## cubic boron nitride, Si on the B site paired with a B-site vacancy (Si_B–V_B), charge 0, spin 1, about Cs symmetry, nucleus: B with 4 N at 1.53 to 1.58 Å, 1.53 Å from the atom with the most spin, mean of 2 alike
HSE results
remark: in a test radical the isotropic part was over 25% off the all-electron value
¹¹B Fermi contact term A_iso: -9.76 MHz
dipolar hyperfine coupling T of ¹¹B (A∥ = a_iso + 2T): 1.57 MHz